Formula  Case  Method  Remark  Formation energy of the final state from the neutral dangling bond and gas-phase NH<sub>3</sub> [eV]
threefold-coordinated Ge atom bonded to two Ge and one O, close to the Al<sub>2</sub>O<sub>3</sub>/Ge(001) interface  0.3 Å into the Ge from interface 2, the lower (001) face of Ge against Al2O3, total charge 0, reaction: Ge• + NH3 → Ge-NH2 + H  HISS  one path at one site in one model; the bonds that change differ from those named; the released atom ends up bonded, not free; not checked against measurements  0.64
a Si dangling bond (backed by two Si and one O) near the interface of HfO2 on Si(001)  0.4 Å into the Si from interface 1, the upper (001) face of Si against HfO2, total charge 0, reaction: Si• + NH3 → Si-NH2 + H  RPBE  one path at one site in one model; the bonds that change differ from those named; the released atom ends up bonded, not free; the products have a lower arrangement; not checked against measurements  1.01